Calculated properties

When a surface Co atom (bonded to H and 9 Co; level with the adsorbate-free surface's top heavy atom; one of 6 alike) beside the adsorbed product of the step SiH2* → SiH* + H* (earlier: SiH4 dissociates at its bond to H, then the fragment gives H to the face) on bare Co(0001) (coverage 1.19 per nm²) is calculated with PBEsol ΔSCF on r2SCAN+rVV10 geometries (remark: its lab check passed, but had no case like this; the product may have lower forms; about the mean of a spin-split line), the core-level Co 2p3/2 binding-energy shift (relative to the substrate's own line) is -0.16 eV.